Calculated properties

compound; symmetry; case; theory; remark; result
4H-SiC; -; Si self-interstitial (Si_{i}), N↑ − N↓ equivalent to 0 μB at q = +4 and 1 μB at q = +3, higher-lying local minimum at q = +3; DFT-r2SCAN; "one charge is never the lowest (negative U); an unsure charge correction"; "configuration-coordinate difference ΔQ between the q = +4 and q = +3 equilibrium geometries 0.65 amu^½ Å; max. atomic displacement, +4/+3 0.05 Å"
oxygen vacancy near the a-HfO2/a-InGaZn4O7 interface; -; depth in a-HfO2 = 5.4 Å, relative to interface 1; DFT-HSE06; "one site in one model; one charge is only metastable; the defect moves or rebonds away from this site; a lower structure may be missing; this method missed its lab check"; "+2/+1 CTL referenced to the VBM of amorphous InGaZn4O7 5.64 eV; +2/0 CTL referenced to the VBM of amorphous InGaZn4O7 4.58 eV"
the reaction Ir(CH2CHCH2)(CO)3* → Ir(CH2CCH2)(CO)3* + H* on Ir(111); -; -; harmonic transition-state theory on rev-vdW-DF2; "this method missed its lab check on barriers; a bond is so stretched that an adsorbate may be little more than its pieces; a ligand is bound by another atom than usual; the barrier may be far too high, as the path may not begin at the reactant's lowest pose; it probably has a faster way to split"; "log10 of the forward rate constant in s⁻¹ at 200 °C 10.2; log10 of the forward rate constant in s⁻¹ at 300 °C 10.7; log10 of the forward rate constant in s⁻¹ at 400 °C 11.2"
perovskite (SrTiO3)_8 containing 1 substitutional Zn at Sr positions; -; stress-free, space group Amm2, pseudocubic axes a ≤ b ≤ c, single domain at 0 K and fixed strain; DFT-PBEsol; "the same calculation in r2SCAN+rVV10 missed its lab check; the cell is polar, so this may be a frozen ferroelectric's response; omits the quantum motion that keeps real SrTiO3 non-polar"; "minimum principal static relative permittivity 34.6; second-largest eigenvalue of the total (electronic + ionic) dielectric tensor 62.1; ε_static (largest eigenvalue) 230"
ordered Hf0.5Zr0.5O2; Pc, monoclinic; Ti-for-Hf substitution (TiHf), polar orthorhombic phase, Hf and Zr in alternate (001) planes, charge -2, spin 1, about C1 symmetry, nucleus: Hf with 7 O at 2.06 to 2.29 Å, 3.53 Å from the atom with the most spin; DD-PBE0 on HSE06 geometries; "hardly checked against measurements for such a metal; the isotropic part lacks core polarization"; "isotropic component of the ¹⁷⁷Hf hyperfine tensor 2.91 MHz; dipolar ¹⁷⁷Hf hyperfine coupling constant T (A∥ = a_iso + 2T) 0.13 MHz"
gas-phase dissociation WCp(CO) → WCp + CO; -; -; ωB97M-V//ωB97X-D3(BJ); "not checked against measurements; a ground state's spin is unsure; a structure keeps a stray imaginary mode"; BDE at 0 K 2.31 eV
gaseous Ga(MeCp); -; name: (methylcyclopentadienyl)gallium; r2SCAN-D4//ωB97X-D3(BJ); not checked against measurements; "vertical ionization energy 8.37 eV; AIE 7.86 eV"
c-Si; -; As interstitial (As_{i}), net charge -1 e; DFT-r2SCAN; "such values missed their lab check; one k-point can split like atoms by about 0.3 eV; the frozen core may make Si's shifts 10 to 20% too large"; "Si 2p core-electron binding energy shift ΔCEBE referenced to defect-free bulk (initial-state model, mean of 2 atoms at a distance of 2.3 Å from the defect centre) -0.54 eV; Si 2p core-electron binding energy shift ΔCEBE referenced to defect-free bulk (initial-state model, mean of 2 atoms at a distance of 2.6 Å from the defect centre) -0.19 eV; Si 2p core-electron binding energy shift ΔCEBE referenced to defect-free bulk (initial-state model, mean of 2 atoms at a distance of 2.9 Å from the defect centre) -0.20 eV; Si 2p core-electron binding energy shift ΔCEBE referenced to defect-free bulk (initial-state model, mean of 2 atoms at a distance of 3.4 Å from the defect centre) -0.34 eV; Si 2p core-electron binding energy shift ΔCEBE referenced to defect-free bulk (initial-state model, mean of 2 atoms at a distance of 3.5 Å from the defect centre) -0.18 eV; Si 2p core-electron binding energy shift ΔCEBE referenced to defect-free bulk (initial-state model, mean of 2 atoms at a distance of 3.6 Å from the defect centre) -0.22 eV"
surface reaction SiCl2CH3* → SiClCH3* + Cl* on the Si-terminated PtSi(011) surface (axes b < a < c); -; -; rev-vdW-DF2; not checked against measurements; reaction energy with each species adsorbed separately -0.22 eV
scandium-doped ZrO2 in the polar Pca2_1 phase, Sc on 6.25% of cation sites with compensating V_O on 1.56% of O sites; -; 0% biaxially strained (001) film, disorder represented by a single Zr30Sc2O63 SQS, concerted polarization flip along the tetragonal pathway; DFT-r2SCAN; "the same calculation in r2SCAN+rVV10 missed its lab check; real films switch at far lower fields"; "intrinsic coercive field for forward switching, from the steepest slope of the energy path 8.5 MV/cm; intrinsic switching field from the maximum slope of the energy path, backward 7.6 MV/cm"
an isolated pair of neutral Li and Bi atoms; -; lowest electronic state found, classical scattering by the repulsive part of the potential, by centre-of-mass energy; scalar-relativistic ωB97M-V; not checked against measurements; "MTCS at 100 eV 2.49 Å²; MTCS at 300 eV 1.34 Å²; MTCS at 1000 eV 0.584 Å²; MTCS at 3000 eV 0.244 Å²"
bare Cu(111); -; Cl atom (bonded to Al) of intact adsorbed AlCl3, coverage 1.14 per nm²; PBEsol ΔSCF on r2SCAN+rVV10 geometries; not checked against measurements; Cl 2p3/2 XPS chemical shift referenced to Cl bonded to Al in the free AlCl3 molecule after addition of the adsorbate-free surface's work function -3.10 eV
bare (110) face of molybdenum; -; "Mo(C6H6)2 adsorbed on a full inhibitor layer of acetic acid (bound by AcOH → C2H3O* + O* + ½ H2; 3.9 per nm²), less one molecule per cell,, simulation cell cross-section 1.54 nm²"; transition-state theory on rev-vdW-DF2//r2SCAN+rVV10; "not checked against measurements; a structure isn't fully relaxed; with estimated vibrations"; "E_a(molecular desorption, 250 °C) in the Arrhenius rate law 0.88 eV; log10 of the rate coefficient for molecular desorption in s⁻¹ at 150 °C 5.9; log10 of the rate coefficient for molecular desorption in s⁻¹ at 250 °C 8.0; log10 of the rate coefficient for molecular desorption in s⁻¹ at 350 °C 9.3"
Al-covered W(110) surface (atomic Al adlayer); -; cell cross-section 1.14 nm^2; optB88-vdW//rev-vdW-DF2; "not checked against measurements; lies above a mixture of thinner and denser layers in rev-vdW-DF2"; "ΔE_f per adsorbate at 3.5 nm^-2 vs. Al(s), mean -0.88 eV; ΔE_f per adsorbate at 5.3 nm^-2 vs. Al(s), mean -0.90 eV; ΔE_f per adsorbate at 7.0 nm^-2 vs. Al(s), mean -0.92 eV"
the reaction CN* → C* + N* on Ni-terminated δ-Ni2Si(100) (axes b < a < c); -; -; r2SCAN+rVV10//rev-vdW-DF2; "the same calculation in rev-vdW-DF2 missed its lab check; the surface itself rearranges; a much lower path may exist"; transition-state energy relative to the adsorbed reactant 2.89 eV
TaC(001)/m-HfO2(001)/TaC(001) stack; -; "O atom (bonded to 4 Hf at 2.07 to 2.36 Å; 5.0 Å into the monoclinic HfO2(001) from the electrode's outer plane) in a stack"; PBEsol ΔSCF on r2SCAN geometries; "atoms' shifts narrowly missed their lab check; one small model of the interface; the oxide's binding energies are probably too high"; O 1s core-electron binding energy (CEBE) from the Fermi level, with one-line calibration to experiment 531.89 eV